formula	space group	case	functional	remark	result
reaction AlCpI* → AlI* + (Cp)* on Al/Cu-terminated θ-CuAl2(101)	-	-	harmonic transition-state theory on optB88-vdW//rev-vdW-DF2	the same calculation in rev-vdW-DF2 missed its lab check on barriers	log10 of the forward rate constant in s⁻¹ at 200 °C 9.5; log10 of the forward rate constant in s⁻¹ at 300 °C 10.0; log10 of the forward rate constant in s⁻¹ at 400 °C 10.4; log10 of the site-normalized backward rate constant in s⁻¹ at unit coverages, 300 °C 10.7
CHOH* → COH* + H* on Si-terminated HfSi(210) (b < c < a)	-	-	harmonic transition-state theory on rev-vdW-DF2	this method missed its lab check on barriers	log10 of the forward rate constant in s⁻¹ at 200 °C 2.4; log10 of the forward rate constant in s⁻¹ at 300 °C 4.3; log10 of the forward rate constant in s⁻¹ at 400 °C 5.6; log10 of the site-normalized backward rate constant in s⁻¹ at unit coverages, 300 °C 7.3
(0001) surface of fluorinated α-Al2O3, 15.3 F atoms/nm²	-	ligand transfer F* + Zn(C2H5)2 → C2H5* + ZnF(C2H5), which hands C2H5 to a top Al atom (originally bonded to 3 O and 3 F), 1.37 nm² slab cell	ωB97M-V//r2SCAN+rVV10	r2SCAN+rVV10 missed its lab check on barriers	activation barrier relative to the adsorbed state 1.65 eV; TS energy relative to separated reactants 1.21 eV; backward barrier from the adsorbed product state 0.33 eV; highest overall barrier between any state and a later state, with the desorption step counted 2.34 eV
MFM capacitor at V = 0 (film: Pca21 HfO2 (111), both electrodes: Ru (0001))	-	6 cation planes thick, hcp Ru strained to fit the film, abrupt single-domain model, polarization counted from cubic fluorite, with 1/2 N added for each outermost cation at its top interface, at the top electrode	PBEsol with a finer k-mesh on r2SCAN+rVV10 geometries	the same calculation in r2SCAN+rVV10 missed its lab check; includes any change in the interface's bonding	ferroelectric modulation of the electron barrier height (polarisation away from minus towards the electrode) -0.05 eV
amorphous In-Zn oxide (In:Zn = 1:2)	-	O atom (bonded to 1 In and 3 Zn; 3.37 Å from the defect) at an O vacancy holding two H (charge 0; as two H on metals; the missing O was bonded to 2 In and 1 Zn; nearest metals Zn at 1.8 Å, In at 1.9 Å, In at 2.4 Å, In at 3.1 Å and Zn at 3.6 Å)	HSE06 on r2SCAN geometries	such values missed their lab check; a learned potential made the glass	oxygen-17 quadrupolar coupling C_Q 2.41 MHz
4H-SiC	P63mc	As on Si's site next to Sc on Si's site, on the hexagonal site of Si and the quasi-cubic site of Si, net spin 1 μB at charge +1 and 0 μB at charge 0	DD-r2SCAN	such values missed their lab check	photon energy of vertical emission on electron capture at charge +1, if radiative 2.66 eV; E_abs for hole photoemission to the valence band from q = +1 (vertical) 0.84 eV
Si3N4(0001) (β phase, NH2: 6.0 nm⁻², NH: 6.0 nm⁻²)	-	C atom (in C6H18N3Ti; bonded to 3 H and N; one of 6 alike) of the adsorbed product of the step N-H* + Ti(NMe2)4 → N-Ti(NMe2)3* + HNMe2, at a coverage of 0.67/nm²	PBEsol ΔSCF on r2SCAN+rVV10 geometries	not checked against measurements; the product may have lower forms	carbon 1s core-level binding-energy shift relative to C bonded to 3 H and N in gaseous Ti[N(CH3)2]4, mean of 8 atoms of this kind -0.91 eV
gas-phase dissociation LaCl3(thf) → LaCl2(thf) + Cl	-	thf: tetrahydrofuran	ωB97M-V//ωB97X-D3(BJ)	not checked against measurements	bond cleavage energy at 0 K 5.70 eV
Ge(111), with one H on each top Ge atom	-	etch step (*Ge)3GeH + I(g) → (*Ge)3Ge• + HI(g) (I• taking H), 1.25 nm² cell	HSE06-D3(BJ)//r2SCAN+rVV10 with a CCSD(T) cluster correction	this method missed its lab check on barriers; a barrierless path may exist; a lower path may exist; its electronic state is in doubt; no saddle was found; semilocal DFT tends to lower or remove radicals' barriers	activation barrier relative to the adsorbed reactants 0.29 eV
bare TiN(100)	-	one impact of a neutral 50 eV Ar atom, incident at 75° from the normal, on a line that passes 1.24 Å from N at the top and 1.97 Å from Ti 0.2 Å below the top, slab at 0 K, depths below the host's highest atom, negative above it	r2SCAN molecular dynamics	one trajectory, not a mean	projectile KE after 0.8 fs 50.02 eV; projectile KE after 5 fs 50.01 eV; projectile KE after 9.2 fs 50.01 eV; projectile KE after 13.4 fs 49.97 eV; projectile KE after 17.6 fs 49.96 eV; projectile KE after 21.8 fs 49.96 eV
Ga2O3 analogue of monolayer α-In2Se3	-	in a form with sixfold metals and the middle anion centred (AbCaB), on its own relaxed lattice	PBEsol	not checked against measurements	E − E_polar 56.13 meV per 5-atom cell
amorphous phase of In-Ga-Zn-O with 1:3:6 cation stoichiometry	-	Zn atom (bonded to 4 O; 3.79 Å from the defect) at an O vacancy holding two H (charge 0; as two H on metals; the missing O was bonded to 4 Zn; nearest metals Zn at 1.8 Å, Zn at 2.1 Å, Zn at 2.4 Å, Zn at 2.8 Å and Ga at 3.4 Å)	r2SCAN	such values missed their lab check; a learned potential made the glass	⁶⁷Zn C_Q 17.5 MHz; quadrupolar asymmetry parameter ηQ 0.61
uncovered (0001) face of cobalt	-	Hf atom (bonded to 4 F, and to 2 Co of the surface) of intact adsorbed HfF4, at a coverage of 1.19/nm²	PBEsol ΔSCF on r2SCAN+rVV10 geometries	not checked against measurements; less sure for a transition metal in a compound	work-function-corrected Hf 4f7/2 binding energy shift vs. Hf with 4 bonded F neighbours in HfF4 vapour (Φ of the adsorbate-free surface added) -3.65 eV
α-cristobalite SiO2(101) with 4.9 Si-H per nm²	-	one impact of a neutral 25 eV Ar atom, incident along the normal, on a line that passes 0.66 Å from H 0.8 Å above the top and 1.16 Å from Si 0.5 Å below the top, slab at 0 K, at the moment of the greatest force on the projectile	r2SCAN	not checked against measurements; one trajectory, not a mean	E_pot relative to the resting slab plus the isolated projectile 13.52 eV
diamond cubic Si	No. 227	(Au_Si + Fe_i) complex, charge 0, spin 3/2, about Cs symmetry, nucleus: Si with 4 Si at 2.35 to 2.41 Å and 1 Fe at 2.64 Å, 2.64 Å from the atom with the most spin	PBEsol on HSE06 geometries	another electronic state than HSE06's; not a gapped ground state in this method; the isotropic part lacks core polarization	Si-29 contact hyperfine constant -2.15 MHz; ²⁹Si anisotropic hyperfine parameter b (with A∥ = a + 2b) -1.10 MHz
amorphous In-Ga-Zn oxide (In:Ga:Zn = 2:1:3)	-	Zn atom (neighbours O at 1.94, 1.95, 1.97 and 2.06 Å; nearest metal In at 3.06 Å; 2.56 Å from the defect) at an O vacancy with one H 2.1 Å away (charge 0; as H on metal; the missing O was bonded to 2 In, 1 Ga and 1 Zn; the metals nearest to the vacant site are In at 1.7 Å, In at 1.8 Å, Ga at 2.5 Å, Zn at 2.6 Å and Zn at 3.2 Å)	HSE06 on r2SCAN geometries	not checked against measurements; a learned potential made the glass; the isotropic part lacks core polarization; this form is never the stable one in HSE06	isotropic ⁶⁷Zn hyperfine coupling constant -7.0 MHz; ⁶⁷Zn hyperfine principal value (smallest in magnitude) -5.9 MHz; ⁶⁷Zn hyperfine tensor eigenvalue of second-largest magnitude -7.5 MHz; principal ⁶⁷Zn hyperfine coupling constant of largest magnitude -7.6 MHz
vapor-phase conversion of TiHBr3 and SiH4 into TiH2Br2 and SiH3Br by exchange of ligands	-	-	transition-state theory with Eckart tunneling on PW6B95-D3(BJ)//ωB97X-D3(BJ)	not checked against measurements	log10 of the high-pressure-limit rate constant (cm³ molecule⁻¹ s⁻¹) at 100 °C -25.7; log10 of the high-pressure-limit rate constant (cm³ molecule⁻¹ s⁻¹) at 200 °C -23.0; log10 of the high-pressure-limit rate constant (cm³ molecule⁻¹ s⁻¹) at 300 °C -21.2; log10 of the high-pressure-limit rate constant (cm³ molecule⁻¹ s⁻¹) at 400 °C -19.9
amorphous phase of In-Ga-Zn-O with 1:1:2 cation stoichiometry	-	nearest metal to an H on metal at an O vacancy holding one H (charge -1; with two electrons trapped on metals)	HSE06 ΔSCF on r2SCAN geometries	not checked against measurements; a learned potential made the glass; without the cell's charged background, about 0.2 eV higher per unit of positive charge; most sites may ionize in a larger cell; some sites include a lasting rearrangement of the glass; most sites are probably less stable than at charge +1	average Ga 2p binding energy shift for 10 sites occupied by Ga, with respect to the Ga average in the defect-free film -0.07 eV; ΔEB(Ga 2p) relative to the Ga average in the defect-free film (minimum of 10 Ga sites) -0.34 eV; highest gallium 2p binding-energy shift among the 10 sites occupied by gallium, with that element's mean in the defect-free film taken as zero 0.40 eV
wurtzite AlN	No. 186	(O_N + Sc_Al) complex, charge 0, spin 1/2, about C1 symmetry, nucleus: Al with 4 N at 1.87 to 1.90 Å, 5.28 Å from the atom with the most spin	r2SCAN on HSE06 geometries	-	²⁷Al quadrupolar coupling constant 1.94 MHz; spin density integrated over the atom's Voronoi cell 0.011 electrons
a single Ag adatom on Rh(110)	-	-	transition-state theory on RPBE with PBEsol's prefactor	the same calculation in r2SCAN+rVV10 missed its lab check on barriers	single-path hopping rate in the most favourable direction at 25 °C 2.3e+06 s⁻¹; single-path hopping rate in the most favourable direction at 100 °C 3.5e+07 s⁻¹; single-path hopping rate in the most favourable direction at 250 °C 8e+08 s⁻¹; single-path hopping rate in the most favourable direction at 400 °C 4.5e+09 s⁻¹
aqueous [WF(OH)3(H2O)2]	-	distorted octahedral, triplet	ωB97M-V/SMD//B3LYP-D4 with no outer waters	-	IAO charge on W 1.77 e; intrinsic atomic orbital (IAO) partial charge of the F ligand -0.65 e; mean q_IAO per OH ligand -0.49 e; average intrinsic atomic orbital (IAO) charge per coordinated water molecule 0.17 e; IAO charge on the most positive H 0.443 e; unpaired spin population on the W atom 1.85
gaseous Ru(Me-amd)2	-	name: bis(N,N'-dimethylacetamidinato)ruthenium	G0W0@ωB97X-D3(BJ)//ωB97X-D3(BJ)	not checked against measurements	electron binding energy of occupied level 19, numbered downward from the highest with degenerate levels taken together 13.3 eV; electron binding energy of occupied level 20, numbered downward from the highest with degenerate levels taken together 13.9 eV; electron binding energy of occupied level 21, numbered downward from the highest with degenerate levels taken together 14.2 eV; electron binding energy of occupied level 22, numbered downward from the highest with degenerate levels taken together 14.5 eV; electron binding energy of occupied level 23, numbered downward from the highest with degenerate levels taken together 15.4 eV; electron binding energy of occupied level 24, numbered downward from the highest with degenerate levels taken together 15.8 eV
amino-functionalized (001) facet of monoclinic-phase HfO2, carrying 3.8 NH2 bridges and 3.8 OH bridges per nm²	-	surface O atom (bonded to 2 Hf, and to W of the adsorbate; 0.2 Å below the adsorbate-free surface's top heavy atom) beside reacted WF6 (split into F5H2NW (with NH2 from the slab, on Hf and O) and F (on Hf)), at a coverage of 0.95/nm²	r2SCAN+rVV10	the surface is metastable, as it has a lower form; other products may be lower	minimum O–Hf bond length 2.10 Å; largest bonded O–Hf distance 2.13 Å; O(surface)-W(adsorbate) bond distance 1.99 Å
interstitial C near the SiO2/4H-SiC interfaces on both polar faces (model 3)	-	4H-SiC (0001) Si-face/SiO2, interface 1, 1.9 Å into the 4H-SiC, charge +2 bonded to 1 C and 2 Si, charge -2 bonded to 4 Si	HSE06	one site in one model; the defect moves or rebonds away from this site; its depth differs with its charge; this method missed its lab check	0/-1 CTL referenced to the VBM of amorphous SiO2 4.54 eV; energy from the 0/-1 transition level up to the amorphous SiO2 CBM 2.93 eV; -1/-2 CTL referenced to the 4H-SiC VBM 2.97 eV; ε(-1/-2) relative to the conduction band minimum of 4H-SiC, measured downward 0.16 eV; -1/-2 CTL referenced to the VBM of amorphous SiO2 5.44 eV; energy from the -1/-2 transition level up to the amorphous SiO2 CBM 2.03 eV